| crystal | symmetry | system | theory | remark | result |
|---|---|---|---|---|---|
| non-crystalline Ga2O3 | - | O atom (of a hydroxyl; neighbours Ga at 1.90 Å (which has 5 O), Ga at 2.01 Å (6 O); H at 0.969 Å; 0.97 Å from the defect) at interstitial H (charge +1; as a hydroxyl; nearest metals Ga at 2.3 Å, Ga at 2.6 Å, Ga at 2.7 Å, Ga at 2.8 Å and Ga at 2.9 Å) | LAK ΔSCF on r²SCAN geometries | a learned potential made the glass; includes a lasting rearrangement of the glass; without the cell's charged background, about 0.2 eV higher per unit of positive charge | core-level O 1s binding-energy shift (relative to its element's mean in the defect-free film) 1.51 eV |
| amorphous In-Ga-Zn oxide (In:Ga:Zn = 4:2:3) | - | O atom (neighbours Ga at 1.86 Å (which has 4 O), In at 2.18 Å (6 O), In at 2.18 Å (6 O)), defect-free, quenched sample 5 | HSE06 ΔSCF on r²SCAN geometries | not checked against measurements; a learned potential made the glass | core-level O 1s binding-energy shift (relative to its element's mean in the defect-free film) 0.25 eV |
| bare CoSi2(111), ending in a Si-Co-Si trilayer | - | O atom (bonded to H and C) of intact adsorbed HCOOH, coverage 0.91 per nm² | PBEsol ΔSCF on r²SCAN+rVV10 geometries | not checked against measurements; at best metastable, as a reacted form is lower | core-level O 1s binding-energy shift (relative to O bonded to H and C in gaseous HCOOH, after adding the adsorbate-free surface's work function) -2.24 eV |
| a-InGaZnO (In:Ga:Zn = 2:2:1) | - | O atom (of a hydroxyl; neighbours Ga at 1.86 Å (which has 4 O), Ga at 1.92 Å (6 O); H at 0.996 Å; 1.0 Å from the defect) at interstitial H (charge +1; as a hydroxyl; nearest metals Ga at 2.3 Å, Ga at 2.4 Å, Ga at 2.6 Å, Zn at 2.7 Å and In at 2.7 Å) | LAK ΔSCF on r²SCAN geometries | a learned potential made the glass; without the cell's charged background, about 0.2 eV higher per unit of positive charge | core-level O 1s binding-energy shift (relative to its element's mean in the defect-free film) 1.85 eV |
| amorphous InGaZnO4 of low density (5.24 g/cm³) | - | O atom (neighbours Zn at 1.90 Å (which has 4 O), In at 2.08 Å (4 O), In at 2.18 Å (5 O); 2.62 Å from the defect) at interstitial H (charge -1; as H on metal; nearest metals In at 1.9 Å, In at 2.1 Å, Ga at 3.1 Å, Ga at 3.1 Å and Zn at 3.4 Å) | LAK ΔSCF on r²SCAN geometries | not checked against measurements; a learned potential made the glass; usually not the lowest form at this charge; without the cell's charged background, about 0.2 eV higher per unit of positive charge | core-level O 1s binding-energy shift (relative to its element's mean in the defect-free film) -1.05 eV |
| atomistic model 2 of SiO2 on the (001) surface of silicon | - | O atom (bonded to 2 Si at 1.67 to 1.68 Å with an angle of 142°; 2.9 Å from the defect's centre; 2.0 Å into the Si from the interface) at a regular Si-Si bond with added 2 H (charge 0; 1.3 Å into the Si from the interface) in a stack | PBEsol ΔSCF on HSE06 geometries | atoms' shifts narrowly missed their lab check; one small model of the interface; atoms move off their sites; the named bond stays whole, and another breaks | core-level O 1s binding-energy shift (relative to the same atom without the defect) -0.02 eV; initial-state part of the O 1s shift (relative to the same atom without the defect) -0.11 eV; final-state (screening) part of the O 1s shift (relative to the same atom without the defect) 0.09 eV |
| amorphous oxide of Ga and Zn in the atomic ratio 1:1 | - | O atom (of those within 4 Å) whose 1s level changes most at an O vacancy holding one H (charge +1) | LAK ΔSCF on r²SCAN geometries | not checked against measurements; a learned potential made the glass; without the cell's charged background, about 0.2 eV higher per unit of positive charge; some sites include a lasting rearrangement of the glass | core-level O 1s binding-energy shift (relative to its element's mean in the defect-free film, mean over 6 sites) 0.34 eV; core-level O 1s binding-energy shift (relative to its element's mean in the defect-free film, lowest of 6 sites) 0.08 eV; core-level O 1s binding-energy shift (relative to its element's mean in the defect-free film, highest of 6 sites) 0.80 eV |
| a-InGaZnO (In:Ga:Zn = 3:1:2) | - | O atom (neighbours Zn at 1.95 Å (which has 4 O), In at 2.04 Å (5 O), In at 2.08 Å (5 O); 3.53 Å from the defect) at an O vacancy holding one H (charge -1; as H on metal; the missing O was bonded to 1 In, 1 Ga and 2 Zn; nearest metals Zn at 1.9 Å, Ga at 1.9 Å, Zn at 2.4 Å, In at 3.2 Å and Ga at 3.4 Å) | r²SCAN ΔSCF | not checked against measurements; a learned potential made the glass; it may ionize in a larger cell; metals trap two of the electrons, and in HSE06 such forms are almost never as stable as charge +1; without the cell's charged background, about 0.2 eV higher per unit of positive charge | core-level O 1s binding-energy shift (relative to its element's mean in the defect-free film) -0.50 eV |
| Al-incorporated HfO2/SiO2 on Si(001) | - | O atom (bonded to 3 Hf at 2.01 to 2.16 Å; 4.6 Å into the amorphous HfO2 from the SiO2/HfO2 interface nearest the channel's upper face) in a stack | r²SCAN ΔSCF on HSE06 geometries | atoms' shifts narrowly missed their lab check; one small model of the interface; a final state kept from drawing electrons into an empty level; includes this model's interface dipole | core-level O 1s binding-energy shift (relative to the mean line inside the amorphous SiO2 on the channel's upper face) -1.04 eV |
| amorphous Ga-Zn oxide (Ga:Zn = 1:5) | - | O atom (neighbours Zn at 1.92 Å (which has 4 O), Zn at 1.93 Å (3 O), Zn at 2.00 Å (4 O), Zn at 2.03 Å (3 O); 2.46 Å from the defect) at an O vacancy holding one H (charge +1; as H on metal; the missing O was bonded to 4 Zn; nearest metals Zn at 1.7 Å, Zn at 2.1 Å, Zn at 2.7 Å, Zn at 2.7 Å and Ga at 3.2 Å) | r²SCAN ΔSCF | not checked against measurements; a learned potential made the glass; without the cell's charged background, about 0.2 eV higher per unit of positive charge | core-level O 1s binding-energy shift (relative to its element's mean in the defect-free film) 0.44 eV |
| amorphous In-Ga-Zn oxide (In:Ga:Zn = 1:1:2) | - | O atom (neighbours Zn at 1.89 Å (which has 4 O), Ga at 1.92 Å (4 O), Ga at 1.95 Å (4 O), Zn at 2.09 Å (4 O)), defect-free, quenched sample 6 | LAK ΔSCF on r²SCAN geometries | not checked against measurements; a learned potential made the glass | core-level O 1s binding-energy shift (relative to its element's mean in the defect-free film) 1.50 eV |
| amorphous oxide of In and Zn in the atomic ratio 1:3 | - | O atom (neighbours Zn at 1.94 Å (which has 4 O), In at 2.03 Å (5 O), Zn at 2.06 Å (4 O), Zn at 2.09 Å (6 O); 2.53 Å from the defect) at interstitial H (charge -1; as H on metal; nearest metals Zn at 1.7 Å, Zn at 1.7 Å, Zn at 2.9 Å, In at 2.9 Å and Zn at 3.1 Å) | r²SCAN ΔSCF | not checked against measurements; a learned potential made the glass; usually not the lowest form at this charge; without the cell's charged background, about 0.2 eV higher per unit of positive charge | core-level O 1s binding-energy shift (relative to its element's mean in the defect-free film) -0.52 eV |
| a-Al2O3 on a-InGa3Zn2O8 | - | O atom (bonded to 2 Ga at 1.84 to 1.88 Å and 1 Zn at 1.98 Å; 3.9 Å into the amorphous InGa3Zn2O8 from the interface) in a stack | HSE06 ΔSCF | atoms' shifts narrowly missed their lab check; one small model of the interface | core-level O 1s binding-energy shift (relative to the mean line inside the amorphous InGa3Zn2O8) 0.05 eV |
| a-InGaZnO (In:Ga:Zn = 2:1:1) | - | O atom (neighbours Ga at 1.94 Å (which has 5 O), Zn at 2.00 Å (5 O), In at 2.10 Å (5 O)), defect-free, quenched sample 1 | r²SCAN ΔSCF | not checked against measurements; a learned potential made the glass | core-level O 1s binding-energy shift (relative to its element's mean in the defect-free film) 0.23 eV |
| amorphous HfO2 between W(110) electrodes | - | O atom (bonded to 2 Hf at 1.88 to 2.03 Å with an angle of 114°; 3.6 Å into the amorphous HfO2 from the electrode's outer plane) in a stack | PBEsol ΔSCF on r²SCAN geometries | atoms' shifts narrowly missed their lab check; one small model of the interface; the stack has a lower, rebuilt form; the shift's zero is unsure by a few tenths of an eV | core-level O 1s binding-energy shift (relative to the mean line 3 to 5.5 Å from the metal in the amorphous HfO2) -0.28 eV; initial-state part of the O 1s shift (relative to the mean line 3 to 5.5 Å from the metal in the amorphous HfO2) -0.37 eV; final-state (screening) part of the O 1s shift (relative to the mean line 3 to 5.5 Å from the metal in the amorphous HfO2) 0.09 eV |
| SiO2(101) (α-cristobalite, OSiMe3: 2.4 nm⁻², OH: 2.4 nm⁻²) | - | O atom (in C3H6O2; bonded to C, and to Si of the surface) of reacted EtCOOH (turned into C4H9O2 (with CH3 from the slab, on Si)), coverage 0.61 per nm² | HSE06 ΔSCF on r²SCAN+rVV10 geometries | not checked against measurements; one of several forms of this termination; other products may be lower | core-level O 1s binding-energy shift (relative to O bonded to C in gaseous EtCOOH) -1.72 eV |
| a-InGaZnO (In:Ga:Zn = 10:1:1) | - | O atom (of a hydroxyl; neighbours In at 2.11 Å (which has 6 O), In at 2.14 Å (6 O); H at 0.983 Å; 0.98 Å from the defect) at interstitial H (charge -1; as a hydroxyl; nearest metals In at 2.6 Å, Ga at 2.7 Å, In at 2.7 Å, In at 3.1 Å and Zn at 3.2 Å) | HSE06 ΔSCF on r²SCAN geometries | a learned potential made the glass; metals trap two of the electrons, and in HSE06 such forms are almost never as stable as charge +1; includes a lasting rearrangement of the glass; without the cell's charged background, about 0.2 eV higher per unit of positive charge | core-level O 1s binding-energy shift (relative to its element's mean in the defect-free film) 1.90 eV |
| amorphous SiO2 on amorphous InGaZnO4 | - | O atom (bonded to 1 Ga at 1.86 Å and 2 In at 2.15 to 2.34 Å; 2.8 Å from the defect's centre; 1.6 Å into the amorphous InGaZnO4 from the interface) at an O vacancy with added H (charge +1; 0.4 Å into the amorphous SiO2 from the interface) in a stack | PBEsol ΔSCF on HSE06 geometries | atoms' shifts narrowly missed their lab check; one small model of the interface | core-level O 1s binding-energy shift (relative to the mean line inside the amorphous InGaZnO4 without the defect) 0.11 eV; initial-state part of the O 1s shift (relative to the mean line inside the amorphous InGaZnO4 without the defect) 0.19 eV; final-state (screening) part of the O 1s shift (relative to the mean line inside the amorphous InGaZnO4 without the defect) -0.08 eV |
| a-InGaZnO (In:Ga:Zn = 1:3:2) | - | O atom (neighbours Ga at 1.82 Å (which has 4 O), Ga at 1.83 Å (4 O), Zn at 2.11 Å (4 O)), defect-free, quenched sample 2 | LAK ΔSCF on r²SCAN geometries | not checked against measurements; a learned potential made the glass | core-level O 1s binding-energy shift (relative to its element's mean in the defect-free film) -0.01 eV |
| TaN(001)/a-SiO2/TaN(001) (+4.0 O/nm²) | - | O atom (bonded to 1 Si at 1.65 Å and 1 Ta at 1.92 Å with an angle of 156°; 2.2 Å into the amorphous SiO2 from the electrode's outer plane) in a stack | r²SCAN ΔSCF | atoms' shifts narrowly missed their lab check; one small model of the interface; the shift's zero is unsure by a few tenths of an eV | core-level O 1s binding-energy shift (relative to the mean line 3 to 5.5 Å from the metal in the amorphous SiO2) -1.34 eV |
| TiN(001)/m-HfO2(010)/TiN(001) (+3.7 O/nm²) | - | O atom (bonded to 1 Ti at 1.81 Å and 1 Hf at 1.97 Å with an angle of 122°; 2.5 Å from the defect's centre; 1.9 Å into the monoclinic HfO2(010) from the electrode's outer plane) at interstitial F (2.6 Å into the monoclinic HfO2(010) from the electrode's outer plane) in a stack | LAK ΔSCF on r²SCAN geometries | atoms' shifts narrowly missed their lab check; one small model of the interface; includes a wider rearrangement of the stack; the shift's zero is unsure by a few tenths of an eV | core-level O 1s binding-energy shift (relative to the mean line 3 to 5.5 Å from the metal in the monoclinic HfO2(010) without the defect) -1.04 eV |
| surface-hydroxylated m-HfO2(-111) (2.3 OH_t and 2.3 OH_br per nm²) | - | O atom (bonded to Mo) of intact adsorbed MoO2Cl2, coverage 0.76 per nm² | HSE06 ΔSCF on r²SCAN+rVV10 geometries | not checked against measurements | core-level O 1s binding-energy shift (relative to O bonded to Mo in gaseous MoO2Cl2) -2.37 eV |
| SiO2/strained-Si0.75Ge0.25(001) (in-plane lattice constant of Si) | - | O atom (bonded to 2 Si at 1.60 to 1.64 Å with an angle of 146°; 3.2 Å from the defect's centre; 0.8 Å into the amorphous SiO2 from the interface) at a Si dangling bond (backed by two Si and one Ge, a model of the Pb1 centre) (charge -1; 0.7 Å into the Si0.75Ge0.25 from the interface) in a stack | r²SCAN ΔSCF on HSE06 geometries | atoms' shifts narrowly missed their lab check; one small model of the interface; the alloy is an ordered stand-in | core-level O 1s binding-energy shift (relative to the mean line inside the amorphous SiO2 without the defect) -1.35 eV |
| Ti3AlC(001)/monoclinic HfO2(001)/Ti3AlC(001) | - | O atom (bonded to 3 Hf at 2.05 to 2.19 Å and 1 La at 2.55 Å; bonded to the added La; 4.2 Å into the monoclinic HfO2(001) from the electrode's outer plane) at La on Hf's site (2.8 Å into the monoclinic HfO2(001) from the electrode's outer plane) in a stack | PBEsol ΔSCF on r²SCAN geometries | atoms' shifts narrowly missed their lab check; one small model of the interface; the stack's own moments are left out | core-level O 1s binding-energy shift (relative to the same atom without the defect) -0.28 eV; initial-state part of the O 1s shift (relative to the same atom without the defect) -0.28 eV; final-state (screening) part of the O 1s shift (relative to the same atom without the defect) 0.00 eV |
| a-InGaZnO (In:Ga:Zn = 2:1:3) | - | O atom (neighbours Zn at 2.01 Å (which has 4 O), In at 2.19 Å (6 O), In at 2.21 Å (6 O), In at 2.23 Å (6 O)), defect-free, quenched sample 1 | r²SCAN ΔSCF | not checked against measurements; a learned potential made the glass | core-level O 1s binding-energy shift (relative to its element's mean in the defect-free film) -0.14 eV |
| Ir(111)-(2×2) with 0.25 ML of O in fcc sites | - | O atom (bonded to Ru) of intact adsorbed RuO4, coverage 0.98 per nm² | r²SCAN ΔSCF on r²SCAN+rVV10 geometries | not checked against measurements; a bond of the surface opens | core-level O 1s binding-energy shift (relative to O bonded to Ru in gaseous RuO4, after adding the adsorbate-free surface's work function) -4.40 eV; initial-state part of the O 1s shift (relative to O bonded to Ru in gaseous RuO4, after adding the adsorbate-free surface's work function) -0.77 eV; final-state (screening) part of the O 1s shift (relative to O bonded to Ru in gaseous RuO4, after adding the adsorbate-free surface's work function) -3.63 eV |
| a-InGaZnO (In:Ga:Zn = 5:1:6) | - | O atom (neighbours Ga at 1.87 Å (which has 4 O), Zn at 2.01 Å (4 O), In at 2.09 Å (5 O); 2.37 Å from the defect) at an O vacancy (charge +2; the missing O was bonded to 2 In and 1 Zn; nearest metals Zn at 2.1 Å, In at 2.4 Å, In at 2.4 Å, Zn at 3.0 Å and In at 3.3 Å) | HSE06 ΔSCF on r²SCAN geometries | not checked against measurements; a learned potential made the glass; includes a lasting rearrangement of the glass; without the cell's charged background, about 0.2 eV higher per unit of positive charge | core-level O 1s binding-energy shift (relative to its element's mean in the defect-free film) 0.50 eV |
| amorphous oxide of In and Zn in the atomic ratio 2:1 | - | O atom (neighbours In at 2.12 Å (which has 5 O), In at 2.15 Å (6 O), In at 2.39 Å (6 O), In at 2.40 Å (6 O)), defect-free, quenched sample 2 | HSE06 ΔSCF on r²SCAN geometries | not checked against measurements; a learned potential made the glass | core-level O 1s binding-energy shift (relative to its element's mean in the defect-free film) 0.38 eV |
| monoclinic ZrO2 | P21/c | interstitial Zr, charge 0, atom: O with 4 Zr at 2.14 to 2.22 Å, 2.2 Å from the defect | r²SCAN ΔSCF | such values missed their lab check | core-level O 1s binding-energy shift (relative to the same site in the perfect crystal) 0.12 eV; core-level O 1s binding-energy shift (relative to the mean over O's sites in the perfect crystal) -0.10 eV; initial-state part of the O 1s shift (relative to the same site in the perfect crystal) 0.34 eV; final-state (screening) part of the O 1s shift (relative to the same site in the perfect crystal) -0.22 eV |
| Pt(111)/a-SiO2/Pt(111) | - | O atom (bonded to 1 Si at 1.59 Å and 1 Pt at 2.00 Å with an angle of 132°; 1.8 Å into the amorphous SiO2 from the electrode's outer plane) in a stack | PBEsol ΔSCF on r²SCAN geometries | atoms' shifts narrowly missed their lab check; one small model of the interface; the stack has a lower, rebuilt form; the shift's zero is unsure by a few tenths of an eV | core-level O 1s binding-energy shift (relative to the mean line 3 to 5.5 Å from the metal in the amorphous SiO2) -2.46 eV; initial-state part of the O 1s shift (relative to the mean line 3 to 5.5 Å from the metal in the amorphous SiO2) -0.25 eV; final-state (screening) part of the O 1s shift (relative to the mean line 3 to 5.5 Å from the metal in the amorphous SiO2) -2.21 eV |
| a-InGaZnO (In:Ga:Zn = 1:2:1) | - | O atom (neighbours Zn at 1.96 Å (which has 4 O), In at 2.10 Å (5 O), Ga at 2.14 Å (5 O), In at 2.16 Å (6 O)), defect-free, quenched sample 2 | HSE06 ΔSCF on r²SCAN geometries | not checked against measurements; a learned potential made the glass | core-level O 1s binding-energy shift (relative to its element's mean in the defect-free film) -0.11 eV |
| rhombohedral LaAlO3 | R-3c | point defect Si(Al), charge +1, atom: O with 1 Si at 1.81 Å, 1 Al at 2.00 Å and 4 La at 2.54 to 2.86 Å, 1.8 Å from the defect | PBEsol ΔSCF on r²SCAN geometries | such values missed their lab check | core-level O 1s binding-energy shift (relative to the perfect crystal) 0.46 eV |